DFT results

* boron arsenide (BAs) [F4̄3m], P_B substitutional defect at a 90° Shockley partial with As core, Burgers vector 1/6⟨112⟩, line along ⟨110⟩, glide plane (111), core structure: glide set, with the double-period reconstruction, one defect per 13.5 Å of line: DFT (r2SCAN) shortest bond length of P at the dislocation core in the -2 charge state 2.27 Å, Löwdin Q(P), core site, charge state -2 0.17 e, separation between the most favourable binding site and the centre of the dislocation core in charge state -2 0.4 Å, excess Voronoi volume, in the undecorated dislocation core, of the lowest-energy site for defect charge -2 1.9 %